Calculated properties

crystal  system  functional  remark  shear domain wall thickness in the FK model [nm]
antiparallel bilayer SnSe₂ sliding from AbC AcB to AbC BaC stacking  +4% in-plane biaxial strain, sites labeled bottom to top, uppercase for anions and lowercase for cations  rev-vdW-DF2  the same calculation in r2SCAN+rVV10 missed its lab check; sensitive to the choice of valence shells  2.29